Formula	Symmetry	System	Functional	Remark	Result
RaRhF$_6$	R$\bar{3}$m, rhombohedral	-	r²SCAN	doubtful: the run may have ended in a false, metastable or unconverged electronic or spin state	calculated bandgap 0.00 eV
Ta$_3$VN$_3$	Fmm2, orthorhombic	-	PET-OMat-S (machine-learned potential)	-	E$_{mix}$ (ref. V$_4$N$_3$ and Ta$_4$N$_3$, both I4/mmm) -12.31 meV atom⁻¹
Hf6CN5	P2/m	neutral N vacancy (site 1 of 3), 24-atom cell, from the pure elements	GGA-PBEsol	-	formation energy 3.55 eV
Ni$_6$SbTe$_2$(100) slab	I4mm, tetragonal	3.8 Å thick layer	HSE	-	calculated bandgap 0.00 eV
wurtzite beryllium oxide	P6$_3$mc, hexagonal	substitutional Ge on the O site ($\mathrm{Ge_{O}}$), substitution level 1/24	r²SCAN	doubtful: two programs disagree under PBEsol	maximum site-projected spin moment 0.764 μB
Sc$_2$Ni$_4$GaGe$_3$	P$\bar{4}$m2, tetragonal	substitutional Zn on the Ge site ($\mathrm{Zn_{Ge}}$) (4-fold site), substitution level 1/12	r²SCAN-L	doubtful: it includes the strain energy of another functional's geometry	substitution energy 0.45 eV
TaPt$_2$SSe$_5$	P3m1, trigonal	neutral Pt vacancy ($\mathrm{V_{Pt}}$) (next to 3 S and 3 Se), 36-atom supercell, referenced to the pure elements	HSE06+D3(BJ)	doubtful: it includes the strain energy of another functional's geometry	formation energy 5.06 eV
K$_2$P$_3$	Fmmm, orthorhombic	neutral P interstitial ($\mathrm{P_{i}}$), supercell of 30 atoms, under phosphorus-rich conditions	SCAN+rVV10	doubtful: it includes the strain energy of another functional's geometry	formation energy 1.12 eV
skutterudite iridium triarsenide	-	substitutional P on the As site ($\mathrm{P_{As}}$), substitution level 1/24	HSE	-	substitution energy -0.15 eV
Cu8Al	I4/mmm	-	PET-OMat-S (machine-learned potential)	-	stiffness matrix element C44 76.88 GPa; ν$_{VRH}$ 0.339; polycrystalline longitudinal sound velocity 4.980 km/s; speed of sound (shear waves, polycrystal) 2.458 km/s; elastic-constant Debye temperature T$_D$ 358.2 K
ScAu3	Pmmn	(001) surface, 10.0 Å film	HSE	-	work function φ 4.38 eV
γ-manganese selenide(10$\bar{1}$0) slab	-	3.6 Å thick layer	GGA-PBEsol	not the ground state	electron affinity 4.03 eV
ZrTi$_6$SnSi$_3$	R3m, rhombohedral	-	PET-OMAD-S (machine-learned potential)	-	bulk modulus K 127 GPa
Pt$_3$Pd$_3$Ge$_2$Si	P$\bar{6}$, hexagonal	-	HSE	-	stiffness matrix element C33 208.8 GPa; stiffness matrix element C44 90.62 GPa; ν$_{VRH}$ 0.378
Ga$_4$NP$_3$	P3m1, trigonal	neutral P antisite on the N site ($\mathrm{P_{N}}$), 32-atom supercell, referenced to the pure elements	r²SCAN	-	formation energy -1.16 eV
stannite CZTSe	-	substitutional Zr on the Sn site ($\mathrm{Zr_{Sn}}$), substitution level 1/5	GGA-PBEsol	-	substitution energy -1.76 eV